According to r2SCAN+rVV10 on rescaled r2SCAN geometries, O bound to the Zr vacancy in zirconium(IV) carbide in Fm3̄m, cubic (O coordination: 5 Zr, host C off-site) (remark: not checked against measurements; the lone vacancy reconstructs, with host C displaced off the lattice sites) has a vacancy trapping energy of interstitial oxygen neglecting zero-point energy (positive when trapping is favorable) of 4.56 eV and an O–vacancy binding energy (relative to interstitial O, positive for attraction, with r2SCAN ZPE correction) of 4.55 eV.
According to r²SCAN, O bound to the C vacancy in vanadium aluminium carbide in P6₃/mmc, hexagonal (oxygen with 6 V in its first coordination shell) (remark: not checked against measurements) has a vacancy trapping energy of interstitial oxygen neglecting zero-point energy (positive when trapping is favorable) of 1.30 eV and an E_bind(O_i–vacancy) incl. ZPE (attraction positive) of 1.30 eV.
According to r2SCAN+rVV10 on rescaled r2SCAN geometries, O trapped at a vacancy of N in WN in Pm-3m (O next to 4 W) (remark: not checked against measurements; the lowest interstitial has a host atom off its site, which may take a high barrier to reach; in the undisturbed crystal it would dissolve less, bind to vacancies much more strongly and perhaps move faster) has a vacancy trapping energy of interstitial oxygen neglecting zero-point energy (positive when trapping is favorable) of 3.16 eV and an O–vacancy binding energy (relative to interstitial O, positive for attraction, with r2SCAN ZPE correction) of 3.16 eV.